Simulation summary

diamond (carbon), C interstitial, charge +1, spin 1/2, about D2 symmetry, nucleus: C with 4 C at 1.52 to 1.55 Å, 2.45 Å from the atom with the most spin, mean of 4 alike; DD-PBE0 on HSE06 geometries; A_iso(¹³C): 4.87 MHz; dipolar part of the ¹³C hyperfine interaction, (A∥ − A_iso)/2: 0.77 MHz; site spin magnetisation (Voronoi-cell integration): 0.001 electrons
4H-SiC [P63mc], B on Si's site next to B on Si's site, 4H polytype, charge -1, spin 1/2, on the hexagonal site of Si and the hexagonal site of Si, about C1 symmetry, nucleus: C with 1 B at 1.67 Å and 2 Si at 1.87 Å, with the most spin; PBEsol on HSE06 geometries; A_iso(¹³C): 49.7 MHz; dipolar part of the ¹³C hyperfine interaction, (A∥ − A_iso)/2: 43.6 MHz; site spin magnetisation (Voronoi-cell integration): 0.484 electrons
diamond cubic silicon [Fd-3m], interstitial C atom, charge +1, spin 1/2, about C2v symmetry, nucleus: C with 3 Si at 1.77 to 1.85 Å, part of the defect and with the most spin; PBEsol on HSE06 geometries (remark: another electronic state than HSE06's); A_iso(¹³C): 15.3 MHz; dipolar part of the ¹³C hyperfine interaction, (A∥ − A_iso)/2: 16.5 MHz; site spin magnetisation (Voronoi-cell integration): 0.190 electrons
β-Si3N4 [P63/m], C on N's site next to C on Si's site, charge 0, spin 1/2, on the N site with 3 Si at a mean 1.73 Å, about Cs symmetry, nucleus: C with 3 N at 1.53 to 1.54 Å and 1 C at 1.55 Å, part of the defect, 1.55 Å from the atom with the most spin; PBEsol on HSE06 geometries; A_iso(¹³C): -25.5 MHz; dipolar part of the ¹³C hyperfine interaction, (A∥ − A_iso)/2: 0.61 MHz; site spin magnetisation (Voronoi-cell integration): 0.000 electrons
sinoite (disilicon dinitride oxide), complex of an interstitial H atom and C incorporated on the N sublattice, charge -1, spin 1/2, about C1 symmetry, nucleus: C with 1 H at 1.76 Å and 3 Si at 1.77 to 1.78 Å, part of the defect, 1.76 Å from the atom with the most spin; HSE06 (remark: this charge is never the stable one); A_iso(¹³C): 57.2 MHz; dipolar part of the ¹³C hyperfine interaction, (A∥ − A_iso)/2: 32.5 MHz; site spin magnetisation (Voronoi-cell integration): 0.354 electrons; s-projected spin magnetization within the atom's PAW sphere: 0.014 electrons; spin-up minus spin-down p occupation in the atom's PAW sphere: 0.177 electrons
α-quartz silica, complex of an interstitial F atom and C incorporated on the O sublattice, charge 0, spin 1/2, about C1 symmetry, nucleus: C with 1 F at 1.36 Å and 2 Si at 1.82 Å, part of the defect and with the most spin; r²SCAN on HSE06 geometries (remark: in a test radical the isotropic part was over 25% off the all-electron value); A_iso(¹³C): 130 MHz; dipolar part of the ¹³C hyperfine interaction, (A∥ − A_iso)/2: 76.0 MHz
polar orthorhombic hafnium oxide [Pca21], complex of the O vacancy and C incorporated on the O sublattice, charge -1, spin 1/2, on the O site with 3 Hf at a mean 2.10 Å and the O site with 4 Hf at a mean 2.18 Å, about C1 symmetry, nucleus: C with 4 Hf at 2.08 to 2.17 Å, part of the defect, 4.42 Å from the atom with the most spin; PBEsol on HSE06 geometries (remark: this charge is never the stable one; the electron may be partly the host's own); A_iso(¹³C): 9.68 MHz; dipolar part of the ¹³C hyperfine interaction, (A∥ − A_iso)/2: 4.94 MHz; site spin magnetisation (Voronoi-cell integration): 0.067 electrons
corundum (alumina), complex of the Al vacancy and C incorporated on the Al sublattice, charge 0, spin 1, about C1 symmetry, nucleus: C with 3 O at 1.28 to 1.29 Å, part of the defect, 6.52 Å from the atom with the most spin; PBEsol on HSE06 geometries (remark: the ground state is unsure); A_iso(¹³C): -0.07 MHz; dipolar part of the ¹³C hyperfine interaction, (A∥ − A_iso)/2: 0.24 MHz; site spin magnetisation (Voronoi-cell integration): 0.000 electrons